tetragonal BeCdSi2As4 in I-4 by r²SCAN+rVV10 => D_calc 4.68 g/cc, energy relative to competing phases 42 meV/atom, cohesive energy (E_coh) 3.59 eV atom⁻¹
orthorhombic HoNiSi3 in Cmmm by r²SCAN => D_calc 6.37 g/cc, energy relative to competing phases -15 meV/atom, DOS at the Fermi level 0.22 per eV per atom
Gd(CN2)F in Cmcm by r²SCAN => D_calc 5.96 g/cc, energy relative to competing phases 9 meV/atom, cohesive energy (E_coh) 6.24 eV atom⁻¹
orthorhombic Cs3BaF5 in Amm2 by r²SCAN => D_calc 4.54 g/cc, cohesive energy (E_coh) 4.15 eV atom⁻¹
MoSi2P4 in P63/mmc by r²SCAN+rVV10 => D_calc 3.52 g/cc, energy relative to competing phases -6 meV/atom, cohesive energy (E_coh) 4.61 eV atom⁻¹
tetragonal CaMgBeN2 in I4mm by r²SCAN => D_calc 2.64 g/cc, cohesive energy (E_coh) 4.38 eV atom⁻¹
cubic sodium orthotantalate (Na3TaO4) in I-43m by r²SCAN => D_calc 5.41 g/cc, energy relative to competing phases 6 meV/atom, cohesive energy (E_coh) 5.33 eV atom⁻¹
tetragonal K2HgBi in I4/mmm by r²SCAN => D_calc 5.73 g/cc, energy relative to competing phases 90 meV/atom, cohesive energy (E_coh) 1.48 eV atom⁻¹, DOS at the Fermi level 0.15 per eV per atom
BaPt2Ga2 in P21/c by r²SCAN => D_calc 9.67 g/cc, energy relative to competing phases -57 meV/atom, cohesive energy (E_coh) 4.74 eV atom⁻¹, DOS at the Fermi level 0.38 per eV per atom
trigonal potassium scandium double molybdate (KScMo2O8) in P-3m1 by r²SCAN => D_calc 3.22 g/cc, energy relative to competing phases -12 meV/atom, cohesive energy (E_coh) 5.82 eV atom⁻¹ [experimental value: density = 3.22 g/cm³ (directly measured density)]
SbOBr in Pnma by r²SCAN+D4 => D_calc 4.85 g/cc, energy relative to competing phases 21 meV/atom
orthorhombic LaTiTaO6 in P2_12_12_1 by r²SCAN => D_calc 6.78 g/cc, energy relative to competing phases -17 meV/atom, cohesive energy (E_coh) 7.21 eV atom⁻¹
monoclinic ordered Sn0.5Ge0.5Te in Cm by r²SCAN+rVV10 => D_calc 6.27 g/cc, energy relative to competing phases 18 meV/atom, cohesive energy (E_coh) 3.29 eV atom⁻¹
hexagonal NbCo2P3 in P-6m2 by r²SCAN => D_calc 6.41 g/cc, cohesive energy (E_coh) 5.00 eV atom⁻¹, DOS at the Fermi level 0.568 per eV per atom
tetragonal LiLaSb2 in I4/mmm by r²SCAN => D_calc 5.98 g/cc, energy relative to competing phases 14 meV/atom, DOS at the Fermi level 0.17 per eV per atom
tetragonal NaInGeTe4 in I-4 by GGA-PBEsol => D_calc 5.01 g/cc
tetragonal SrMg3Tl in P4/nmm by r²SCAN => D_calc 4.41 g/cc, energy relative to competing phases 0 meV/atom, cohesive energy (E_coh) 2.04 eV atom⁻¹, DOS at the Fermi level 0.28 per eV per atom
hexagonal LiRh3 in P-6m2 by r²SCAN => D_calc 9.60 g/cc, energy relative to competing phases 123 meV/atom, cohesive energy (E_coh) 4.49 eV atom⁻¹, DOS at the Fermi level 1.13 per eV per atom
orthorhombic Ca2Pd3PtAs3 in Imm2 by r²SCAN => D_calc 7.66 g/cc, energy relative to competing phases 17 meV/atom, cohesive energy (E_coh) 4.30 eV atom⁻¹, DOS at the Fermi level 0.36 per eV per atom
orthorhombic zirconium chloride (ZrCl4) in Fdd2 by r²SCAN+D4 => D_calc 2.96 g/cc, energy relative to competing phases 33 meV/atom [experimental value: ZrCl4 (phase not stated): density = 2.8 g/cm³ (monoclinic)]
monoclinic Lu7Y2Pd6Cu in C2/m by r²SCAN => D_calc 9.73 g/cc, energy relative to competing phases 19 meV/atom, cohesive energy (E_coh) 4.91 eV atom⁻¹, DOS at the Fermi level 0.59 per eV per atom
Hf2N2S in Immm by r²SCAN => D_calc 8.36 g/cc, energy relative to competing phases 44 meV/atom, cohesive energy (E_coh) 7.00 eV atom⁻¹
TlNi2S3 in Cmcm by r²SCAN+rVV10 => D_calc 6.04 g/cc, energy relative to competing phases 178 meV/atom, cohesive energy (E_coh) 3.88 eV atom⁻¹, DOS at the Fermi level 0.52 per eV per atom
cubic Ti2MoCd in Fm-3m by r²SCAN+rVV10 => D_calc 7.56 g/cc, energy relative to competing phases 117 meV/atom, cohesive energy (E_coh) 4.30 eV atom⁻¹, DOS at the Fermi level 1.00 per eV per atom